hydroxylated α-cristobalite SiO2(101) (single silanols, 4.9 OH/nm²), band of the bend of OH bonded to Si (mixed with the bend of OH bonded to Ge; the highest in wavenumber of 3 such; one mode per cell) at the reacting site before the step Ge-O-H* + Hf(NMe2)4 → Ge-O-Hf(NMe2)3* + HNMe2 (earlier: GeCl4 binds at O-H and loses Cl as HCl, then H2O replaces the grafted group's Cl with OH, releasing HCl (three times)), cell area 1.6 nm²
functional: r2SCAN+rVV10
relative weight of the specified vibration in the band: 53 %